Simulation summary

Compound; Case; Theory; Remark; Hf 4f7/2 relative binding energy (substrate line set to zero) [eV]
fluorinated monoclinic HfO₂(1̄11) with a surface F density of 18.3 × 10¹⁴ cm⁻²; "surface Hf atom (bonded to 3 O and 4 F, and to I of the adsorbate; 2.3 Å below the adsorbate-free surface's top heavy atom) beside intact adsorbed HfI4, at a coverage of 0.76/nm²"; HSE06 ΔSCF on r2SCAN+rVV10 geometries; "its lab check passed, but had no case like this; the surface is metastable, as it has a lower form; at best metastable, as a reacted form is lower; a bond of the surface opens; less sure, as electrons probably drifted into a level that the hole pulls down; less sure for a transition metal in a compound"; 0.76